Calculated properties

* InAgTeSe (space group Cc, no. 9), substitutional Mg impurity at the In site (Mg$_\text{In}$), defect formation energy minimized over growth conditions: r2SCAN+rVV10 with HSE06 band edges midgap formation energy 0.80 eV
* zinc-blende ZnSe (space group F-43m), Cl on Se's site next to a vacancy of Se: HSE06 hybrid DFT (remark: the host may rearrange around Cl_Se–v_Se(+1)) binding energy (Cl$_\text{Se}^{•}$ + V$_\text{Se}^{×}$ -> (Cl$_\text{Se}$–V$_\text{Se}$)$^{•}$, positive means attraction) 0.27 eV
* GdPSeS3 (space group P21/m): r2SCAN+rVV10 stacking period per layer in the parent crystal 6.85 Å, d$_{min}$ (interlayer, atom to atom) 3.61 Å
* bixbyite indium(III) oxide (space group Ia$\bar{3}$, no. 206), substitutional Mg impurity at the In site adjacent to a substitutional Mo impurity at the In site (Mg$_\text{In}$–Mo$_\text{In}$): r2SCAN meta-GGA binding energy (Mg$_\text{In}$′ + Mo$_\text{In}^{•••}$ -> (Mg$_\text{In}$–Mo$_\text{In}$)$^{••}$, positive means attraction) 1.23 eV, binding energy (Mg$_\text{In}$′ + Mo$_\text{In}^{••}$ -> (Mg$_\text{In}$–Mo$_\text{In}$)$^{•}$, positive means attraction) 0.85 eV
* 4H-silicon carbide (space group P6$_3$mc, no. 186), substitutional Ga impurity at the Si site adjacent to a C vacancy (Ga$_\text{Si}$–V$_\text{C}$): HSE06 hybrid DFT (remark: shallow levels aren't counted) upper limit of the stable charge-state range 1 e, lowest stable q -1 e
* PtZrGe (space group Pnma, no. 62), dilute substitutional B impurity at the Ge site (B$_\text{Ge}$): r2SCAN meta-GGA solution energy at the solubility limit 1.12 eV, change in volume on solute incorporation -8.3 Å³ per solute atom
* RbLiMoO4 (space group Cc), self-trapped hole: r2SCAN meta-GGA energy gain upon self-trapping 0.73 eV, energy level above the valence band maximum 1.71 eV, structural distortion energy ΔE$_{dist}$ 0.98 eV
* MnNa$_6$Te$_4$ (space group P6$_3$mc, no. 186), (11$\bar{2}$0) surface, outermost layer Na (out of NaTe), subsurface Te (out of NaTe) and Na, from the bulk band edges: r2SCAN+rVV10 valence band maximum below the vacuum level 3.79 eV
* GdRbSe$_2$ (space group R$\bar{3}$m, no. 166), (0001) surface, outermost layer half a plane of Rb, subsurface Se, from the bulk band edges: HSE06 hybrid DFT EA -0.60 eV
* magnesium orthotellurate (Mg$_3$TeO$_6$) (space group R$\bar{3}$, no. 148), substitutional N impurity at the O site (N$_\text{O}$), on the 18f position with (x, y, z) = (0.03, 0.19, 0.88): r2SCAN with HSE06 band edges E$_{ZPL}$ (hole capture, initial charge -1) 2.75 eV, structural relaxation energy after a defect of charge -1 captures a hole 1.15 eV, average phonon energy for hole capture in charge state -1 61 meV, lower bound on the HR factor for hole capture at charge -1 18.8, classical activation energy for non-radiative capture of a hole by the defect with charge -1 0.55 eV, emission peak energy for radiative hole capture in charge state -1 1.60 eV
* double perovskite OsInSr$_2$O$_6$, (0 0 1) surface, outermost layer O, subsurface 2 Sr, from the bulk band edges: r2SCAN meta-GGA valence band maximum below the vacuum level 2.87 eV
* ScKO$_2$ (space group R$\bar{3}$m, no. 166), (10$\bar{1}$1) surface, outermost layer half a plane of K, subsurface O, from the bulk band edges: r2SCAN meta-GGA EA -0.99 eV